| Crystal | Functional | Remark | Reaction energy (each species adsorbed separately) [eV] |
|---|---|---|---|
| AlCl₄* dissociation to AlCl₃* + Cl* on the RhAl(110) surface exposing both Al and Rh | r2SCAN+rVV10//rev-vdW-DF2 | this method puts whole depositions too far uphill | -0.43 |